Computed values

CH₄-adsorbed hydroxylated bixbyite Y₂O₃ (111) surface, 3.1 bridging OH groups/nm² (not dissociated, surface concentration 0.52E14 cm-2) was studied in RPBE-D3//r2SCAN+rVV10 (remark: not checked against measurements), where its adsorption energy, defined as E(adsorbate/surface) − E(surface) − E(free adsorbate) equals -0.33 eV. Within ωB97M-V//r2SCAN+rVV10, AlMe3 adsorbed on chlorinated rutile TiO2(110), with 2.6 terminal Cl and 2.6 bridging Cl per nm² (not dissociated, surface concentration 0.87E14 cm-2) (remark: not checked against measurements; depends on the slab's thickness; counts from the monomer, though the vapour can be largely dimers; at best metastable, as a reacted form is lower in r2SCAN+rVV10) is found to have an adsorption energy, defined as E(adsorbate/surface) − E(surface) − E(free adsorbate) of -1.29 eV. Within rev-vdW-DF2, SiClF₃ adsorbed on Si-terminated t-MoSi₂(112) (remark: this method missed its lab check) is found to have an energy of adsorption (negative = exothermic) of -0.28 eV and an E_form using HF, SiH₄, HCl and H₂ gases as references of -4.92 eV. WF₆ on an a-SiO₂ slab with surface densities of 2.1 trimethylsiloxy and 2.1 OH per nm² (not dissociated, surface concentration 0.69E14 cm-2) was studied in HSE06-D3//r2SCAN+rVV10 (remark: not checked against measurements; distant slab atoms move, so it may depend on the cell's size; one small patch, and a learned potential made the glass; the surface is metastable, as it has a lower form), where its adsorption energy, defined as E(adsorbate/surface) − E(surface) − E(free adsorbate) equals -0.48 eV. Within ωB97M-V//r2SCAN+rVV10, Ti(OiPr)4 adsorbed on fluorinated β-Ga2O3(010), with 2.9 terminal F and 8.7 bridging F per nm² (not dissociated, surface concentration 0.49E14 cm-2) (remark: not checked against measurements; the surface is metastable, as it has a lower form) is found to have an adsorption energy, defined as E(adsorbate/surface) − E(surface) − E(free adsorbate) of -3.44 eV. EtCpH adsorbed on Ru(10-15) (EtCpH: 1-ethylcyclopentadiene) was studied in rev-vdW-DF2 (remark: this method missed its lab check), where its energy of adsorption (negative = exothermic) equals -3.04 eV and its ΔE_form (ref. CH₄(g) and H₂(g)) equals 4.07 eV. Within r2SCAN+rVV10//rev-vdW-DF2, Al(acetylacetonate)Cl₂/CoAl(110) (Al/Co-terminated) (acac: acetylacetonate) (remark: the same calculation in rev-vdW-DF2 missed its lab check; the slab's lower magnetic state isn't used) is found to have an energy of adsorption (negative = exothermic) of -2.50 eV and an E_f [Al(s)/CH₄(g)/H₂O(g)/HCl(g)/H₂(g) references] of -0.93 eV. Within rev-vdW-DF2//r2SCAN+rVV10, HfCl₄/m-HfO₂(001) (clean surface) (not dissociated, surface concentration 0.95E14 cm-2) (remark: not checked against measurements; partly dissociated, with a bond stretched by over 18%; the surface is metastable, as it has a lower form; a bond of the surface opens) is found to have an adsorption energy, defined as E(adsorbate/surface) − E(surface) − E(free adsorbate) of -3.63 eV. Al(N(CH₃)₂)2(N,N'-dimethylacetamidinate) adsorbed on IrAl(110) with mixed Al–Ir termination (Me-amd: N,N'-dimethylacetamidinate) was studied in rev-vdW-DF2 (remark: this method missed its lab check), where its energy of adsorption (negative = exothermic) equals -2.84 eV and its formation energy (reference phases: Al(s), CH₄(g), NH₃(g), H₂(g)) equals 3.87 eV. WF₆ on Si₀.₅Ge₀.₅(100) whose Si–Ge dimers carry OH on Si and H on Ge, alternating sides along the row (not dissociated, surface concentration 0.82E14 cm-2) was studied in ωB97M-V//r2SCAN+rVV10 (remark: not checked against measurements; one random arrangement of the alloy), where its adsorption energy, defined as E(adsorbate/surface) − E(surface) − E(free adsorbate) equals -0.65 eV. TiCl₄/Ge(100)-(2×1)-H (one H bonded to each dimer atom) (not dissociated, surface concentration 0.78E14 cm-2) was studied in rev-vdW-DF2//r2SCAN+rVV10 (remark: not checked against measurements), where its adsorption energy, defined as E(adsorbate/surface) − E(surface) − E(free adsorbate) equals -0.36 eV. tBuCOOH adsorbed on amorphous Al2O3 with 7.2 OH per nm² (not dissociated, surface concentration 0.90E14 cm-2) was studied in RPBE-D3//r2SCAN+rVV10 (remark: not checked against measurements; one small patch, and a learned potential made the glass; the surface is metastable, as it has a lower form), where its adsorption energy, defined as E(adsorbate/surface) − E(surface) − E(free adsorbate) equals -1.30 eV.